Relaxed structures from a DFT study of these cases:
- a 2-atom Ag cluster on β-Si3N4(10-10) with 4.5 NH2 and 4.5 NH per nm²
- a single Ag adatom on β-Si3N4(10-10) with 4.5 NH2 and 4.5 NH per nm²
- a 3-atom Ag cluster on β-Si3N4(10-10) with 4.5 NH2 and 4.5 NH per nm²
- a 4-atom Ag cluster on β-Si3N4(10-10) with 4.5 NH2 and 4.5 NH per nm²
- a 5-atom Ag cluster on β-Si3N4(10-10) with 4.5 NH2 and 4.5 NH per nm²
- a 6-atom Ag cluster on β-Si3N4(10-10) with 4.5 NH2 and 4.5 NH per nm²

They can include metastable forms and reference structures, such as a clean host or a free molecule. Learned potentials proposed many of the starting structures, and made any amorphous part.

A slab (Ag3H30N54Si36, net moment 1 μB), relaxed in r2SCAN+rVV10 with the first 48 atoms held:
123
Lattice="11.5584 0 0 -1.5723 11.451 0 0 0 27.6" pbc="T T F"
H 10.956 0.417 2
H 8.768 2.326 2
H 6.58 4.234 2
H 4.391 6.142 2
H 2.203 8.051 2
H 0.014 9.96 2
H 4.838 0.961 3.159
H 2.649 2.87 3.159
H 0.461 4.778 3.159
H 9.831 6.686 3.159
H 7.642 8.595 3.159
H 5.454 10.504 3.159
Si 10.872 0.317 3.477
Si 8.683 2.225 3.477
Si 6.495 4.134 3.477
Si 4.306 6.042 3.477
Si 2.118 7.951 3.477
Si -0.071 9.859 3.477
N 5.232 0.477 3.956
N 9.247 0.663 3.975
N 3.044 2.386 3.956
N 7.058 2.571 3.975
N 0.855 4.294 3.956
N 4.87 4.48 3.975
N 10.225 6.203 3.956
N 2.681 6.388 3.975
N 8.037 8.111 3.956
N 0.493 8.297 3.975
N 5.848 10.02 3.956
N 9.863 10.205 3.975
N 0.355 1.511 4.179
N 9.725 3.42 4.179
N 7.536 5.328 4.179
N 5.348 7.237 4.179
N 3.159 9.145 4.179
N 0.971 11.054 4.179
Si 1.998 1.186 4.629
Si -0.19 3.095 4.629
Si 9.18 5.004 4.629
Si 6.991 6.912 4.629
Si 4.803 8.82 4.629
Si 2.614 10.729 4.629
Si 6.138 1.516 4.997
Si 3.95 3.425 4.997
Si 1.761 5.333 4.997
Si -0.427 7.242 4.997
Si 8.943 9.15 4.997
Si 6.754 11.059 4.997
N 7.25 0.596 5.948
N 5.069 2.514 5.936
N 2.883 4.419 5.937
N 0.685 6.316 5.949
N 7.863 10.135 5.95
N 10.054 8.225 5.951
N 2.142 1.31 6.37
N -0.081 3.192 6.36
N 9.278 5.086 6.356
N 7.093 6.986 6.356
N 4.915 8.896 6.356
N 2.734 10.812 6.358
Si 3.234 0.343 7.309
Si 1.035 2.259 7.31
Si 10.396 4.166 7.311
Si 8.211 6.067 7.314
Si 6.031 7.973 7.314
Si 3.85 9.881 7.312
Si 7.378 0.731 7.673
Si 5.2 2.649 7.654
Si 3.004 4.568 7.655
Si 0.806 6.463 7.674
Si 10.176 8.366 7.679
Si 7.989 10.275 7.678
N 6.821 2.312 8.136
N 4.631 4.218 8.113
N 2.445 6.13 8.138
N 9.005 0.401 8.158
N 0.253 8.03 8.16
N 9.62 9.939 8.158
N 4.17 1.412 8.317
N 1.935 3.362 8.325
N -0.213 5.218 8.297
N 9.141 7.137 8.281
N 6.936 9.063 8.282
N 4.738 10.982 8.297
N 0.147 1.222 8.364
N 9.518 3.14 8.393
N 7.334 5.045 8.409
N 5.151 6.947 8.402
N 2.96 8.853 8.38
N 0.767 10.759 8.359
Si 10.083 1.559 8.877
Si 7.888 3.459 8.879
H 1.25 3.861 8.896
Si 5.696 5.362 8.874
Si 3.518 7.28 8.879
Si 1.333 9.191 8.874
Si -0.857 11.099 8.869
H 4.727 0.839 8.95
H -0.567 5.368 9.232
H 4.956 10.644 9.225
H 9.008 7.084 9.28
H 6.999 8.845 9.266
Ag 2.894 2.249 10.165
N 10.076 1.289 10.571
N 7.836 3.145 10.567
N 5.613 5.034 10.556
N 3.461 6.998 10.572
N 1.292 8.933 10.573
N -0.892 10.823 10.564
H 9.187 1.499 11.01
H 6.919 3.261 10.983
H 4.7 5.194 10.968
H 2.564 7.235 10.983
H 0.379 9.147 10.963
H 9.762 11.041 10.969
H 10.826 1.739 11.09
H 8.53 3.606 11.142
H 6.323 5.455 11.141
H 4.191 7.442 11.115
H 1.974 9.481 11.091
H -0.183 11.332 11.088
Ag 3.86 0.95 12.252
Ag 1.712 2.667 12.472

A slab (Ag3H30N54Si36, net moment 1 μB), relaxed in r2SCAN+rVV10 with the first 48 atoms held:
123
Lattice="11.5584 0 0 -1.5723 11.451 0 0 0 27.6" pbc="T T F"
H 10.956 0.417 2
H 8.768 2.326 2
H 6.58 4.234 2
H 4.391 6.142 2
H 2.203 8.051 2
H 0.014 9.96 2
H 4.838 0.961 3.159
H 2.649 2.87 3.159
H 0.461 4.778 3.159
H 9.831 6.686 3.159
H 7.642 8.595 3.159
H 5.454 10.504 3.159
Si 10.872 0.317 3.477
Si 8.683 2.225 3.477
Si 6.495 4.134 3.477
Si 4.306 6.042 3.477
Si 2.118 7.951 3.477
Si -0.071 9.859 3.477
N 5.232 0.477 3.956
N 9.247 0.663 3.975
N 3.044 2.386 3.956
N 7.058 2.571 3.975
N 0.855 4.294 3.956
N 4.87 4.48 3.975
N 10.225 6.203 3.956
N 2.681 6.388 3.975
N 8.037 8.111 3.956
N 0.493 8.297 3.975
N 5.848 10.02 3.956
N 9.863 10.205 3.975
N 0.355 1.511 4.179
N 9.725 3.42 4.179
N 7.536 5.328 4.179
N 5.348 7.237 4.179
N 3.159 9.145 4.179
N 0.971 11.054 4.179
Si 1.998 1.186 4.629
Si -0.19 3.095 4.629
Si 9.18 5.004 4.629
Si 6.991 6.912 4.629
Si 4.803 8.82 4.629
Si 2.614 10.729 4.629
Si 6.138 1.516 4.997
Si 3.95 3.425 4.997
Si 1.761 5.333 4.997
Si -0.427 7.242 4.997
Si 8.943 9.15 4.997
Si 6.754 11.059 4.997
N 7.253 0.595 5.939
N 5.069 2.509 5.939
N 2.877 4.415 5.948
N 7.87 10.138 5.946
N 0.692 6.334 5.955
N 10.067 8.24 5.956
N 2.098 1.275 6.351
N -0.08 3.186 6.36
N 9.293 5.09 6.363
N 7.11 7.004 6.36
N 4.921 8.912 6.354
N 2.721 10.813 6.351
Si 3.24 0.374 7.293
Si 1.051 2.278 7.313
Si 10.426 4.187 7.319
Si 8.241 6.099 7.318
Si 6.053 8.01 7.311
Si 3.865 9.916 7.301
Si 7.385 0.739 7.658
Si 5.2 2.647 7.658
Si 3.008 4.545 7.672
Si 0.825 6.474 7.685
Si 10.203 8.385 7.687
Si 8.006 10.286 7.668
N 9.025 0.419 8.123
N 6.848 2.329 8.117
N 4.654 4.224 8.143
N 2.467 6.126 8.148
N 0.289 8.059 8.197
N 9.644 9.966 8.153
N 4.152 1.449 8.251
N 1.961 3.348 8.294
N -0.221 5.262 8.297
N 9.164 7.167 8.288
N 6.97 9.078 8.277
N 4.777 10.986 8.266
N 0.158 1.263 8.404
N 9.536 3.162 8.418
N 7.341 5.076 8.409
N 5.16 6.99 8.404
N 2.978 8.884 8.38
N 0.772 10.81 8.372
Si 7.895 3.494 8.847
Si 3.51 7.311 8.842
Si 10.078 1.569 8.85
Si 5.693 5.406 8.851
Si 1.36 9.264 8.862
Si -0.855 11.135 8.859
H 2.138 3.037 9.245
H 0.006 4.908 9.216
H 9.311 6.872 9.242
H 4.11 1.321 9.26
H 6.924 8.946 9.276
H 4.62 10.96 9.271
N 9.937 1.263 10.54
N 7.71 3.275 10.596
N 5.564 5.175 10.56
N 3.252 7.168 10.55
N 1.426 9.322 10.616
N -0.885 10.886 10.571
H 9.038 1.013 10.929
H 4.845 4.549 10.909
H 3.166 6.226 10.906
H 9.741 11.008 10.949
H 7.162 4.052 10.971
H 1.81 8.454 10.987
H 0.51 9.538 11.009
H 1.301 0.077 11.071
Ag 6.156 1.587 11.103
H 8.591 3.192 11.087
H 10.517 1.744 11.212
H 5.68 5.963 11.178
H 3.869 7.697 11.154
Ag 2.808 11.066 11.151
Ag 3.55 2.155 11.676

A slab (Ag3H30N54Si36, net moment 1 μB), relaxed in r2SCAN+rVV10 with the first 48 atoms held:
123
Lattice="11.5584 0 0 -1.5723 11.451 0 0 0 27.6" pbc="T T F"
H 10.956 0.417 2
H 8.768 2.326 2
H 6.58 4.234 2
H 4.391 6.142 2
H 2.203 8.051 2
H 0.014 9.96 2
H 4.838 0.961 3.159
H 2.649 2.87 3.159
H 0.461 4.778 3.159
H 9.831 6.686 3.159
H 7.642 8.595 3.159
H 5.454 10.504 3.159
Si 10.872 0.317 3.477
Si 8.683 2.225 3.477
Si 6.495 4.134 3.477
Si 4.306 6.042 3.477
Si 2.118 7.951 3.477
Si -0.071 9.859 3.477
N 5.232 0.477 3.956
N 9.247 0.663 3.975
N 3.044 2.386 3.956
N 7.058 2.571 3.975
N 0.855 4.294 3.956
N 4.87 4.48 3.975
N 10.225 6.203 3.956
N 2.681 6.388 3.975
N 8.037 8.111 3.956
N 0.493 8.297 3.975
N 5.848 10.02 3.956
N 9.863 10.205 3.975
N 0.355 1.511 4.179
N 9.725 3.42 4.179
N 7.536 5.328 4.179
N 5.348 7.237 4.179
N 3.159 9.145 4.179
N 0.971 11.054 4.179
Si 1.998 1.186 4.629
Si -0.19 3.095 4.629
Si 9.18 5.004 4.629
Si 6.991 6.912 4.629
Si 4.803 8.82 4.629
Si 2.614 10.729 4.629
Si 6.138 1.516 4.997
Si 3.95 3.425 4.997
Si 1.761 5.333 4.997
Si -0.427 7.242 4.997
Si 8.943 9.15 4.997
Si 6.754 11.059 4.997
N 7.255 0.601 5.947
N 0.688 6.321 5.948
N 10.062 8.233 5.938
N 7.868 10.142 5.942
N 5.069 2.515 5.956
N 2.885 4.418 5.955
N 9.288 5.084 6.349
N 2.108 1.276 6.361
N -0.076 3.187 6.359
N 7.097 6.998 6.352
N 4.913 8.915 6.354
N 2.728 10.824 6.361
Si 3.24 0.371 7.318
Si 1.054 2.28 7.317
Si 10.425 4.189 7.31
Si 8.239 6.094 7.293
Si 6.048 8.011 7.302
Si 3.858 9.916 7.312
Si 7.388 0.734 7.671
Si 5.203 2.658 7.685
Si 3.02 4.56 7.685
Si 0.813 6.461 7.673
Si 10.193 8.373 7.658
Si 8.005 10.277 7.662
N 2.456 6.14 8.143
N 0.271 8.047 8.146
N 9.653 9.962 8.109
N 9.029 0.403 8.153
N 6.845 2.312 8.151
N 4.666 4.243 8.197
N 4.162 1.443 8.283
N 1.978 3.348 8.281
N -0.226 5.258 8.284
N 9.152 7.167 8.251
N 6.955 9.082 8.278
N 4.773 10.981 8.297
N 0.154 1.26 8.41
N 9.531 3.168 8.396
N 7.352 5.069 8.375
N 5.143 6.996 8.38
N 2.968 8.896 8.403
N 0.776 10.796 8.409
Si 7.888 3.499 8.844
Si 3.509 7.309 8.842
Si 10.068 1.592 8.854
Si 5.736 5.447 8.863
Si 1.327 9.212 8.859
Si -0.866 11.129 8.853
H 7.117 8.788 9.241
H 5.044 10.587 9.188
H 4.246 1.196 9.258
H 1.924 3.217 9.28
H -0.415 5.253 9.28
H 9.168 6.992 9.253
N 3.422 7.015 10.548
N 9.942 1.388 10.565
N 7.64 3.385 10.555
N 5.806 5.511 10.617
N 1.159 9.046 10.566
N -1.052 10.893 10.592
H 9.277 0.729 10.941
H 7.62 2.448 10.928
H 2.496 6.846 10.915
H 0.554 8.321 10.938
H 0.076 0.245 11.031
H 6.17 4.636 10.993
H 4.895 5.748 11.005
H -0.175 10.63 11.034
H 8.262 3.955 11.123
Ag 7.376 7.093 11.149
Ag 9.136 9.079 11.09
H 10.049 2.187 11.171
H 3.907 7.668 11.152
H 1.955 9.195 11.165
Ag 9.987 6.552 11.676

A slab (Ag3H30N54Si36, net moment 1 μB), relaxed in r2SCAN+rVV10 with the first 48 atoms held:
123
Lattice="11.5584 0 0 -1.5723 11.451 0 0 0 27.6" pbc="T T F"
H 10.956 0.417 2
H 8.768 2.326 2
H 6.58 4.234 2
H 4.391 6.142 2
H 2.203 8.051 2
H 0.014 9.96 2
H 4.838 0.961 3.159
H 2.649 2.87 3.159
H 0.461 4.778 3.159
H 9.831 6.686 3.159
H 7.642 8.595 3.159
H 5.454 10.504 3.159
Si 10.872 0.317 3.477
Si 8.683 2.225 3.477
Si 6.495 4.134 3.477
Si 4.306 6.042 3.477
Si 2.118 7.951 3.477
Si -0.071 9.859 3.477
N 5.232 0.477 3.956
N 9.247 0.663 3.975
N 3.044 2.386 3.956
N 7.058 2.571 3.975
N 0.855 4.294 3.956
N 4.87 4.48 3.975
N 10.225 6.203 3.956
N 2.681 6.388 3.975
N 8.037 8.111 3.956
N 0.493 8.297 3.975
N 5.848 10.02 3.956
N 9.863 10.205 3.975
N 0.355 1.511 4.179
N 9.725 3.42 4.179
N 7.536 5.328 4.179
N 5.348 7.237 4.179
N 3.159 9.145 4.179
N 0.971 11.054 4.179
Si 1.998 1.186 4.629
Si -0.19 3.095 4.629
Si 9.18 5.004 4.629
Si 6.991 6.912 4.629
Si 4.803 8.82 4.629
Si 2.614 10.729 4.629
Si 6.138 1.516 4.997
Si 3.95 3.425 4.997
Si 1.761 5.333 4.997
Si -0.427 7.242 4.997
Si 8.943 9.15 4.997
Si 6.754 11.059 4.997
N 7.258 0.597 5.934
N 5.069 2.504 5.945
N 0.691 6.321 5.949
N 7.867 10.136 5.939
N 2.883 4.414 5.95
N 10.056 8.227 5.951
N 2.096 1.292 6.359
N -0.091 3.195 6.359
N 9.277 5.093 6.357
N 7.085 6.988 6.354
N 4.926 8.938 6.362
N 2.725 10.841 6.363
Si 3.211 0.363 7.306
Si 1.028 2.275 7.316
Si 10.403 4.18 7.315
Si 8.22 6.085 7.311
Si 6.037 7.994 7.306
Si 3.843 9.898 7.309
Si 7.386 0.735 7.65
Si 5.192 2.653 7.665
Si 3 4.553 7.679
Si 0.807 6.462 7.679
Si 10.173 8.368 7.682
Si 7.997 10.269 7.66
N 9.011 0.397 8.106
N 6.829 2.301 8.124
N 9.623 9.95 8.15
N 4.644 4.219 8.157
N 2.444 6.125 8.16
N 0.251 8.039 8.154
N 4.162 1.417 8.306
N 1.977 3.32 8.301
N -0.223 5.236 8.295
N 9.13 7.155 8.29
N 6.935 9.079 8.271
N 4.697 11.034 8.338
N 0.131 1.252 8.392
N 9.512 3.154 8.399
N 7.332 5.052 8.39
N 5.132 6.967 8.365
N 2.938 8.869 8.354
N 0.751 10.79 8.378
H 5.509 0.173 8.716
Si 10.048 1.563 8.854
Si 7.87 3.475 8.853
Si 5.704 5.411 8.852
Si 3.506 7.304 8.858
Si 1.317 9.21 8.861
Si -0.879 11.12 8.868
H 3.678 1.696 9.15
H 1.557 3.532 9.196
H -0.589 5.396 9.224
H 8.893 7.189 9.278
H 7.04 8.835 9.256
Ag 5.475 10.474 10.442
N 9.873 1.252 10.523
N 7.597 3.302 10.55
N 5.677 5.357 10.594
N 3.476 7.077 10.566
N 1.293 8.957 10.562
N -0.917 10.834 10.564
H 9.114 0.67 10.868
H 7.527 2.347 10.879
H 6.084 4.487 10.939
H 4.751 5.549 10.973
H 2.558 7.27 10.957
H 0.395 9.192 10.975
H 9.72 10.957 10.969
H 4.154 7.651 11.065
H 2.025 9.437 11.075
H -0.255 11.372 11.11
H 10.263 1.837 11.244
H 8.219 3.811 11.167
Ag 6.933 7.086 11.32
Ag 7.147 9.519 12.173

A slab (Ag3H30N54Si36, net moment 1 μB), relaxed in r2SCAN+rVV10 with the first 48 atoms held:
123
Lattice="11.5584 0 0 -1.5723 11.451 0 0 0 27.6" pbc="T T F"
H 10.956 0.417 2
H 8.768 2.326 2
H 6.58 4.234 2
H 4.391 6.142 2
H 2.203 8.051 2
H 0.014 9.96 2
H 4.838 0.961 3.159
H 2.649 2.87 3.159
H 0.461 4.778 3.159
H 9.831 6.686 3.159
H 7.642 8.595 3.159
H 5.454 10.504 3.159
Si 10.872 0.317 3.477
Si 8.683 2.225 3.477
Si 6.495 4.134 3.477
Si 4.306 6.042 3.477
Si 2.118 7.951 3.477
Si -0.071 9.859 3.477
N 5.232 0.477 3.956
N 9.247 0.663 3.975
N 3.044 2.386 3.956
N 7.058 2.571 3.975
N 0.855 4.294 3.956
N 4.87 4.48 3.975
N 10.225 6.203 3.956
N 2.681 6.388 3.975
N 8.037 8.111 3.956
N 0.493 8.297 3.975
N 5.848 10.02 3.956
N 9.863 10.205 3.975
N 0.355 1.511 4.179
N 9.725 3.42 4.179
N 7.536 5.328 4.179
N 5.348 7.237 4.179
N 3.159 9.145 4.179
N 0.971 11.054 4.179
Si 1.998 1.186 4.629
Si -0.19 3.095 4.629
Si 9.18 5.004 4.629
Si 6.991 6.912 4.629
Si 4.803 8.82 4.629
Si 2.614 10.729 4.629
Si 6.138 1.516 4.997
Si 3.95 3.425 4.997
Si 1.761 5.333 4.997
Si -0.427 7.242 4.997
Si 8.943 9.15 4.997
Si 6.754 11.059 4.997
N 7.252 0.596 5.939
N 0.682 6.323 5.945
N 10.056 8.233 5.944
N 7.871 10.145 5.938
N 5.063 2.508 5.952
N 2.878 4.416 5.95
N 2.108 1.263 6.359
N -0.072 3.172 6.361
N 9.307 5.083 6.359
N 7.125 7.009 6.361
N 4.938 8.931 6.359
N 2.715 10.803 6.351
Si 3.232 0.344 7.312
Si 1.049 2.254 7.316
Si 10.425 4.161 7.316
Si 8.238 6.071 7.301
Si 6.035 7.991 7.302
Si 3.842 9.893 7.307
Si 7.369 0.728 7.66
Si 5.183 2.632 7.683
Si 2.996 4.546 7.681
Si 0.808 6.458 7.672
Si 10.197 8.375 7.664
Si 7.999 10.281 7.66
N 9.006 0.393 8.117
N 6.83 2.306 8.143
N 2.438 6.123 8.139
N 0.258 8.036 8.148
N 9.629 9.947 8.132
N 4.631 4.206 8.183
N 4.146 1.416 8.291
N 1.946 3.338 8.3
N -0.249 5.255 8.302
N 5.134 6.947 8.336
N 9.131 7.165 8.305
N 7.028 8.999 8.34
N 4.779 10.953 8.264
N 0.156 1.228 8.399
N 9.532 3.123 8.39
N 7.336 5.041 8.36
N 2.957 8.857 8.367
N 0.77 10.768 8.385
H 7.726 8.335 8.715
Si 10.074 1.536 8.849
Si 7.901 3.475 8.842
Si 5.706 5.391 8.845
Si 3.512 7.281 8.856
Si 1.337 9.194 8.869
Si -0.856 11.097 8.867
H 9.493 6.723 9.142
H 2.204 2.969 9.205
H 0.061 4.855 9.178
H 4.273 1.152 9.263
H 4.593 10.959 9.267
Ag 6.12 9.355 10.433
N 9.935 1.223 10.528
N 3.458 6.978 10.547
N 7.776 3.318 10.583
N 5.728 5.237 10.569
N 1.316 8.924 10.566
N -0.904 10.794 10.561
H 9.058 0.901 10.921
H 2.535 7.167 10.925
H 7.133 4.025 10.956
H 4.79 5.279 10.957
H 6.234 6.009 11.001
H 0.431 9.166 10.997
H 9.742 10.94 10.974
H 8.658 3.306 11.077
H 4.125 7.538 11.08
H 2.074 9.376 11.071
H -0.208 11.281 11.112
Ag 6.505 1.496 11.207
H 10.513 1.681 11.215
Ag 4.528 10.55 12.09

A slab (Ag3H30N54Si36, net moment 1 μB), relaxed in PBEsol with the first 48 atoms held:
123
Lattice="11.5584 0 0 -1.5723 11.451 0 0 0 27.6" pbc="T T F"
H 10.956 0.417 2
H 8.768 2.326 2
H 6.58 4.234 2
H 4.391 6.142 2
H 2.203 8.051 2
H 0.014 9.96 2
H 4.838 0.961 3.159
H 2.649 2.87 3.159
H 0.461 4.778 3.159
H 9.831 6.686 3.159
H 7.642 8.595 3.159
H 5.454 10.504 3.159
Si 10.872 0.317 3.477
Si 8.683 2.225 3.477
Si 6.495 4.134 3.477
Si 4.306 6.042 3.477
Si 2.118 7.951 3.477
Si -0.071 9.859 3.477
N 5.232 0.477 3.956
N 9.247 0.663 3.975
N 3.044 2.386 3.956
N 7.058 2.571 3.975
N 0.855 4.294 3.956
N 4.87 4.48 3.975
N 10.225 6.203 3.956
N 2.681 6.388 3.975
N 8.037 8.111 3.956
N 0.493 8.297 3.975
N 5.848 10.02 3.956
N 9.863 10.205 3.975
N 0.355 1.511 4.179
N 9.725 3.42 4.179
N 7.536 5.328 4.179
N 5.348 7.237 4.179
N 3.159 9.145 4.179
N 0.971 11.054 4.179
Si 1.998 1.186 4.629
Si -0.19 3.095 4.629
Si 9.18 5.004 4.629
Si 6.991 6.912 4.629
Si 4.803 8.82 4.629
Si 2.614 10.729 4.629
Si 6.138 1.516 4.997
Si 3.95 3.425 4.997
Si 1.761 5.333 4.997
Si -0.427 7.242 4.997
Si 8.943 9.15 4.997
Si 6.754 11.059 4.997
N 7.252 0.594 5.945
N 5.066 2.509 5.944
N 2.878 4.417 5.954
N 0.695 6.338 5.961
N 10.069 8.244 5.963
N 7.871 10.141 5.953
N 2.108 1.283 6.356
N -0.072 3.19 6.368
N 9.3 5.092 6.37
N 7.117 7.003 6.367
N 4.933 8.916 6.359
N 2.73 10.817 6.355
Si 3.254 0.385 7.303
Si 1.063 2.287 7.326
Si 10.436 4.195 7.333
Si 8.251 6.104 7.332
Si 6.066 8.016 7.324
Si 3.88 9.925 7.311
Si 7.394 0.747 7.667
Si 5.208 2.654 7.667
Si 3.017 4.553 7.682
Si 0.832 6.483 7.696
Si 10.212 8.393 7.7
Si 8.016 10.295 7.68
N 9.037 0.432 8.132
N 6.861 2.343 8.113
N 4.665 4.235 8.155
N 2.476 6.135 8.164
N 0.3 8.07 8.215
N 9.655 9.977 8.171
N 4.156 1.46 8.277
N 1.964 3.36 8.326
N -0.213 5.27 8.329
N 9.177 7.168 8.316
N 6.986 9.081 8.298
N 4.787 10.994 8.286
N 0.172 1.274 8.429
N 7.357 5.085 8.444
N 5.177 7.002 8.439
N 2.994 8.892 8.398
N 0.784 10.819 8.386
N 9.551 3.175 8.454
Si 10.09 1.576 8.881
Si 7.902 3.494 8.873
Si 5.705 5.413 8.881
Si 3.521 7.318 8.871
Si 1.376 9.276 8.886
Si -0.84 11.144 8.887
H 2.223 2.983 9.246
H 0.13 4.825 9.182
H 9.44 6.779 9.221
H 4.189 1.27 9.292
H 7.057 8.845 9.286
H 4.655 10.942 9.307
N 9.943 1.25 10.576
N 7.67 3.249 10.623
N 5.574 5.164 10.598
N 3.244 7.182 10.585
N 1.446 9.353 10.648
N -0.859 10.905 10.609
H 9.016 1.02 10.942
H 4.848 4.518 10.933
H 3.148 6.227 10.934
H 7.083 4.041 10.961
H 1.826 8.464 11.015
H 0.509 9.591 11.02
H 9.756 11.08 10.975
H 1.35 0.111 11.086
Ag 6.174 1.569 11.117
H 8.552 3.201 11.139
H 5.662 5.966 11.219
H 3.874 7.71 11.192
Ag 2.816 11.068 11.159
H 10.499 1.773 11.252
Ag 3.597 2.142 11.716

A slab (Ag3H30N54Si36, net moment 1 μB), relaxed in rev-vdW-DF2 with the first 48 atoms held:
123
Lattice="11.5584 0 0 -1.5723 11.451 0 0 0 27.6" pbc="T T F"
H 10.956 0.417 2
H 8.768 2.326 2
H 6.58 4.234 2
H 4.391 6.142 2
H 2.203 8.051 2
H 0.014 9.96 2
H 4.838 0.961 3.159
H 2.649 2.87 3.159
H 0.461 4.778 3.159
H 9.831 6.686 3.159
H 7.642 8.595 3.159
H 5.454 10.504 3.159
Si 10.872 0.317 3.477
Si 8.683 2.225 3.477
Si 6.495 4.134 3.477
Si 4.306 6.042 3.477
Si 2.118 7.951 3.477
Si -0.071 9.859 3.477
N 5.232 0.477 3.956
N 9.247 0.663 3.975
N 3.044 2.386 3.956
N 7.058 2.571 3.975
N 0.855 4.294 3.956
N 4.87 4.48 3.975
N 10.225 6.203 3.956
N 2.681 6.388 3.975
N 8.037 8.111 3.956
N 0.493 8.297 3.975
N 5.848 10.02 3.956
N 9.863 10.205 3.975
N 0.355 1.511 4.179
N 9.725 3.42 4.179
N 7.536 5.328 4.179
N 5.348 7.237 4.179
N 3.159 9.145 4.179
N 0.971 11.054 4.179
Si 1.998 1.186 4.629
Si -0.19 3.095 4.629
Si 9.18 5.004 4.629
Si 6.991 6.912 4.629
Si 4.803 8.82 4.629
Si 2.614 10.729 4.629
Si 6.138 1.516 4.997
Si 3.95 3.425 4.997
Si 1.761 5.333 4.997
Si -0.427 7.242 4.997
Si 8.943 9.15 4.997
Si 6.754 11.059 4.997
N 7.254 0.596 5.949
N 5.069 2.51 5.949
N 2.878 4.416 5.958
N 0.693 6.335 5.965
N 10.068 8.241 5.966
N 7.871 10.139 5.955
N 2.1 1.279 6.362
N -0.08 3.187 6.371
N 9.294 5.091 6.374
N 7.11 7.005 6.371
N 4.922 8.914 6.364
N 2.722 10.815 6.361
Si 3.251 0.386 7.315
Si 1.06 2.289 7.334
Si 10.433 4.197 7.34
Si 8.249 6.109 7.338
Si 6.062 8.021 7.331
Si 3.875 9.928 7.323
Si 7.398 0.755 7.674
Si 5.214 2.663 7.676
Si 3.022 4.56 7.689
Si 0.838 6.488 7.702
Si 10.217 8.399 7.704
Si 8.02 10.302 7.684
N 9.043 0.44 8.137
N 6.868 2.351 8.132
N 4.673 4.245 8.164
N 2.485 6.146 8.165
N 0.307 8.078 8.216
N 9.662 9.986 8.169
N 4.166 1.462 8.282
N 1.973 3.361 8.322
N -0.21 5.275 8.323
N 9.175 7.18 8.314
N 6.982 9.092 8.304
N 4.789 10.999 8.295
N 2.996 8.906 8.431
N 0.789 10.832 8.422
N 0.176 1.286 8.457
N 9.555 3.184 8.475
N 7.359 5.098 8.462
N 5.179 7.013 8.456
Si 10.091 1.584 8.9
Si 7.907 3.508 8.898
Si 5.707 5.423 8.9
Si 3.523 7.326 8.891
Si 1.373 9.28 8.911
Si -0.843 11.15 8.908
H 4.127 1.329 9.3
H 2.141 3.053 9.285
H 0.001 4.928 9.258
H 9.307 6.893 9.282
H 6.929 8.959 9.311
H 4.621 10.979 9.308
N 9.926 1.248 10.593
N 5.565 5.176 10.618
N 3.239 7.16 10.603
N -0.898 10.879 10.628
N 7.696 3.271 10.654
N 1.419 9.324 10.678
H 3.14 6.205 10.947
H 9.008 0.998 10.963
H 7.129 4.054 11.02
H 4.835 4.541 10.956
H 1.791 8.439 11.045
H 9.71 10.999 10.986
H 1.278 0.082 11.144
H 0.487 9.548 11.057
Ag 6.171 1.57 11.212
H 8.58 3.206 11.161
H 5.673 5.97 11.244
H 3.857 7.68 11.23
Ag 2.812 11.046 11.248
H 10.492 1.742 11.283
Ag 3.536 2.158 11.755
